{"compound": "MnBe2O4", "space_group": "No. 12", "method": "r2SCAN+U", "magnetization M [μ_B/atom]": 0.0}
{"compound": "Ge2SbTe2", "space_group": "No. 160", "method": "vdW-DF3-opt2", "magnetization M [μ_B/atom]": 0.0}